Within r²SCAN, an O atom (bonded to 2 In and 1 Zn; to 2 In, 1 Ga and 1 Zn without the defect; 3.63 Å from the defect) at an O vacancy holding one H (charge -1; as H on metal; the missing O was bonded to 2 Ga and 1 Zn; nearest metals Zn at 1.5 Å, Ga at 1.7 Å, Ga at 2.1 Å, In at 3.3 Å and In at 3.8 Å) in a-InGaZnO4 at a low density of 5.24 g/cm³ (remark: such values missed their lab check; a learned potential made the glass; metals trap two of the electrons, and in HSE06 such forms are almost never as stable as charge +1) is found to have a ¹⁷O quadrupole coupling constant (C_Q) of 3.28 MHz and a ηQ of 0.78.
Within HSE06 on r2SCAN geometries, an O atom (bonded to 3 In; 3.28 Å from the defect) at an O vacancy (charge +2; the missing O was bonded to 3 In; nearest metals In at 2.4 Å, In at 2.6 Å, In at 2.8 Å, In at 3.8 Å and In at 3.9 Å) in am-In2O3 (remark: such values missed their lab check; a learned potential made the glass) is found to have a ¹⁷O quadrupole coupling constant (C_Q) of 2.76 MHz.
Within HSE06 on r2SCAN geometries, an O atom (bonded to 2 In and 1 Ga; 3.67 Å from the defect) at interstitial H (charge -1; as a hydroxyl; nearest metals Zn at 2.1 Å, Zn at 2.3 Å, Ga at 2.3 Å, In at 2.7 Å and In at 3.0 Å) in amorphous In-Ga-Zn-O (In:Ga:Zn = 2:1:1) (remark: such values missed their lab check; a learned potential made the glass; it may ionize in a larger cell; metals trap two of the electrons, and in HSE06 such forms are almost never as stable as charge +1) is found to have a ¹⁷O quadrupole coupling constant (C_Q) of -3.68 MHz.
Within r2SCAN with semicore states, an O atom (bonded to 2 In and 1 Zn at 1.93 to 2.13 Å) in non-crystalline In-Zn oxide of metal composition In:Zn = 1:1 (defect-free quenched configuration #1) (remark: such values missed their lab check; a learned potential made the glass) is found to have a ¹⁷O quadrupole coupling constant (C_Q) of 4.00 MHz.
Within HSE06 on r2SCAN geometries, an O atom (neighbours Ga at 1.79 Å (which has 4 O), Zn at 1.87 Å (5 O), In at 2.12 Å (4 O); 3.97 Å from the defect) at an O vacancy holding one H (charge -1; as H on metal; the missing O was bonded to 1 In and 3 Ga; nearest metals Ga at 1.8 Å, Ga at 2.2 Å, In at 2.2 Å, Ga at 2.4 Å and Ga at 3.0 Å) in amorphous In-Ga-Zn-O (In:Ga:Zn = 1:3:2) (remark: such values missed their lab check; a learned potential made the glass; metals trap two of the electrons, and in HSE06 such forms are almost never as stable as charge +1; includes a lasting rearrangement of the glass) is found to have a ¹⁷O quadrupole coupling constant (C_Q) of 4.47 MHz and a ηQ of 0.28.